DFT results

HSE06 on r2SCAN geometries predicts that an O atom (bonded to 1 In and 3 Zn at 1.92 to 2.23 Å) in a-InGaZnO$_{4}$ obtained at a quenching rate of 270 K ps⁻¹ (defect-free, melt-quenched sample 4) (remark: such values missed their lab check; a learned potential made the glass) has a nuclear quadrupole coupling constant C_Q of ¹⁷O of -2.21 MHz.